Simulation summary

[WC] manganese aluminum carbide (Mn3AlC) [#221], NSP calculation: V/N = 11 Å³ per atom
[MACE-MPA-0 (machine-learned potential)] TlGaSeTe [P4/mbm]: V/N = 31 Å³ per atom
[rSCAN] tetragonal tungsten disilicide [#139], uniaxial strain ε = -2.25% along [100]: average DOS within approximately ±0.2 eV of the Fermi level = 0.078 states/eV per atom, elastic strain energy = 8.949 meV atom⁻¹, tension-positive uniaxial stress = -9.738 GPa
[DFT-PBEsol] ZnGeSi2N4 [#82], uniaxial strain ε = -2% along [001]: average transverse strain = 0.764 %